optB88-vdW//rev-vdW-DF2 predicts that the CH$_3$CH$_2$CH$_2$CH$_3$ adsorbate on a Ni/Si-terminated NiSi(010) slab (bulk axes b < a < c) (remark: the same calculation in rev-vdW-DF2 missed its lab check) has an adsorption energy E$_{ads}$ (negative = bound) of -0.49 eV and an E$_f$ (vs. CH$_4$(g), H$_2$(g)) of 1.47 eV.
r2SCAN+rVV10 gives H2S adsorbed on bare ZrN(100) (coverage 0.73 per nm², intact) (remark: this method missed its lab check; the program warned about an electronic state; at best metastable, as a reacted form is lower in r2SCAN+rVV10) an adsorption energy (negative if bound) of -0.67 eV.
RPBE-D3//r2SCAN+rVV10 gives Cl$_2$ on dried a-SiO$_2$, free OH density 1.4 × 10¹⁴ cm⁻², with strained, exposed Si (molecular adsorption, coverage 0.69 nm⁻²) (remark: the same calculation in r2SCAN+rVV10 missed its lab check; one small patch, and a learned potential made the glass; the surface is metastable, as it has a lower form) an adsorption energy (negative if bound) of -0.31 eV.
RPBE predicts that H2Se adsorbed on bare Ir(111) (coverage 0.98 per nm², intact) (remark: the same calculation in r2SCAN+rVV10 missed its lab check; at best metastable, as a reacted form is lower in r2SCAN+rVV10) has an adsorption energy (negative if bound) of -0.55 eV.
rev-vdW-DF2//r2SCAN+rVV10 predicts that EtOH adsorbed on bare rutile SnO2(110) (molecular adsorption, coverage 0.78 nm⁻²) (remark: depends on the slab's thickness) has an adsorption energy (negative if bound) of -1.76 eV.
HSE06-D3//r2SCAN+rVV10 gives benzotriazole adsorbed on amorphous Si2N2O with 1.7 NH2, 3.4 OH and 3.4 NH per nm² (coverage 0.85 per nm², intact) (remark: not checked against measurements; one small patch, and a learned potential made the glass; the surface is metastable, as it has a lower form) an adsorption energy (negative if bound) of -1.18 eV.
RPBE//rev-vdW-DF2 predicts that surface-bound Si$_2$H$_6$ on (10-11)-oriented hexagonal MoSi$_2$ with silicon termination (remark: the same calculation in rev-vdW-DF2 missed its lab check) has an adsorption energy E$_{ads}$ (negative = bound) of 0.19 eV and an E$_f$ (vs. SiH$_4$(g), H$_2$(g)) of 0.31 eV.
CCSD(T)-corrected RPA+rSE//r2SCAN+rVV10 gives EtOH adsorbed on Si(100)-(2×1), with one H on each dimer atom (molecular adsorption, coverage 0.85 nm⁻²) (remark: not checked against measurements) an adsorption energy (negative if bound) of -0.31 eV.
r2SCAN+rVV10 gives Co2(CO)8 adsorbed on hydroxylated α-Al2O3(0001), with 15.3 bridging OH per nm² (coverage 0.73 per nm², intact) (remark: not checked against measurements) an adsorption energy (negative if bound) of -0.59 eV.
r2SCAN+rVV10 predicts that W(NtBu)2(NMe2)2 adsorbed on 4H-SiC(0001), with one OH on each top Si atom (molecular adsorption, coverage 0.56 nm⁻²) (remark: not checked against measurements; an idealized termination) has an adsorption energy (negative if bound) of -0.82 eV.
RPBE//rev-vdW-DF2 predicts that SiH$_4$* on Si-terminated C54-TiSi$_2$(111) precovered by Br* at 8.8 nm⁻² (cell cross-section 1.36 nm^2) (remark: the same calculation in rev-vdW-DF2 missed its lab check on clean surfaces; the surface itself rearranges; the layer rearranges into a lower form than its reference; the layer has a lower arrangement that the search missed; the search may have missed a lower arrangement of the layer; may include a further rebuilding of the surface; the layer is metastable) has an adsorption energy E$_{ads}$ (negative = bound) of 0.17 eV.
ωB97M-V//r2SCAN+rVV10 gives TaCl$_5$ adsorbed at the bare (-111) face of monoclinic HfO$_2$ (molecular adsorption, coverage 0.76 nm⁻²) (remark: not checked against measurements) an adsorption energy (negative if bound) of -3.74 eV.
rev-vdW-DF2 predicts that Cu(111) with adsorbed HF (remark: this method missed its lab check) has an adsorption energy E$_{ads}$ (negative = bound) of -0.15 eV.
r2SCAN+rVV10 predicts that Mo(CO)6 adsorbed at the bare (100) face of cubic TaN, distorted (coverage 0.65 per nm², intact) (remark: this method missed its lab check; a lower magnetic state wasn't used; the thin slab distorts; the surface is metastable, as it has a lower form) has an adsorption energy (negative if bound) of -3.48 eV.
rev-vdW-DF2 predicts that SiCl3F adsorbed on Ni-terminated δ-Ni2Si(100) (axes b < a < c) (remark: this method missed its lab check) has an adsorption energy E$_{ads}$ (negative = bound) of -0.89 eV and a formation energy relative to HF(g), SiH$_4$(g), HCl(g) and H$_2$(g) of -4.52 eV.
r2SCAN+rVV10 gives SiMe3(NMe2) adsorbed on fluorinated rutile TiO2(110), with 5.2 terminal F and 5.2 bridging F per nm² (molecular adsorption, coverage 0.87 nm⁻²) (remark: not checked against measurements; the gap nearly closes, so it's sensitive to the cell and method; depends on the slab's thickness; the surface is metastable, as it has a lower form) an adsorption energy (negative if bound) of -1.00 eV.
ωB97M-V//r2SCAN+rVV10 gives NEt3 adsorbed on amorphous Si3N4 with 4.3 NH2 and 4.3 NH per nm² (coverage 0.86 per nm², intact) (remark: not checked against measurements; one small patch, and a learned potential made the glass; the surface is metastable, as it has a lower form) an adsorption energy (negative if bound) of -0.72 eV.
RPBE-D3//r2SCAN+rVV10 gives SiMe3(NMe2) adsorbed on bare β-Ga2O3(010) (molecular adsorption, coverage 0.73 nm⁻²) (remark: not checked against measurements; the surface is metastable, as it has a lower form) an adsorption energy (negative if bound) of -1.65 eV.
r2SCAN+rVV10 gives HBr adsorbate on a hydroxylated In$_2$O$_3$(111) surface (bixbyite structure) with a bridging OH coverage of 3.4 per nm² (molecular adsorption, coverage 0.56 nm⁻²) (remark: not checked against measurements; at best metastable, as a reacted form is lower in r2SCAN+rVV10) an adsorption energy (negative if bound) of -0.37 eV.
ωB97M-V//r2SCAN+rVV10 predicts that SiH(NMe2)3 adsorbed on bare Cu2O(111) (molecular adsorption, coverage 0.81 nm⁻²) (remark: not checked against measurements; at best metastable, as a reacted form is lower in r2SCAN+rVV10) has an adsorption energy (negative if bound) of -1.84 eV.
rev-vdW-DF2 predicts that Al(N(CH3)2)2Cl adsorbed on Al/Rh-terminated RhAl(110) (remark: this method missed its lab check) has an adsorption energy E$_{ads}$ (negative = bound) of -2.75 eV and a formation energy relative to Al(s), CH$_4$(g), NH$_3$(g), HCl(g) and H$_2$(g) of -0.57 eV.
RPBE//rev-vdW-DF2 gives Ru(0001) with adsorbed ZnF$_2$ (remark: the same calculation in rev-vdW-DF2 missed its lab check) an adsorption energy E$_{ads}$ (negative = bound) of -0.94 eV and an E$_f$ [reference phases: Zn(s), HF(g), H$_2$(g)] of -0.78 eV.
r2SCAN+rVV10 predicts that Hf(MeCp)2Me(OMe) adsorbed on bare Co(0001) (molecular adsorption, coverage 0.68 nm⁻²) (remark: this method missed its lab check; at best metastable, as a reacted form is lower in r2SCAN+rVV10) has an adsorption energy (negative if bound) of -1.61 eV.
rev-vdW-DF2 predicts that EtNH2 adsorbed on bare W(110) (molecular adsorption, coverage 0.88 nm⁻²) (remark: the same calculation in r2SCAN+rVV10 missed its lab check) has an adsorption energy (negative if bound) of -1.44 eV.